crystal  space group  case  measured  functional  computed electronic band gap [eV]
tetragonal ZnO(110)  I4cm  slab thickness = 9.0 Å  bulk ZnO (phase not stated): band gap = 3.44 eV (2 K)  HSE06  3.0
hexagonal HoCd2  P6/mmm  -  -  r²SCAN  0.0
triclinic CdHg3Mg2O6  P1  -  -  HSE12  1.5
rhombohedral AlSnS2(11-20)  R-3m  slab thickness = 3.5 Å  -  HSE06  0.0
monoclinic Ru2P3N  Pm  -  -  HSE06  0.0
stannite CuZn2InS4(100)  -  slab thickness = 13.6 Å  -  r2SCAN+D3(BJ)-ATM+SOC  1.6
monoclinic Hf2CuGe2(010)  C2/m  slab thickness = 3.8 Å  -  HSE06  0.0
orthorhombic Mg4Ag2InGaS8  Amm2  -  -  GW (G₀W₀@r2SCAN)  3.4